First-principles data

formula	case	method	remark	transition level ε(0/2-) measured down from the CBM [eV]	transition level ε(0/1-) measured down from the CBM [eV]	transition level ε(1-/2-) measured down from the CBM [eV]
an interstitial O2 molecule in amorphous InGaZnO4 of low density (5.53 g/cm³)	at a site beside a void where it rests at charge 0 as a triplet O2 molecule, with O bonded to no metal, and O bonded to Zn at 2.28 Å	HISS	a learned potential made the glass; not checked against measurements, and a related check on crystals missed; one site in one model	0.88	1.31	0.45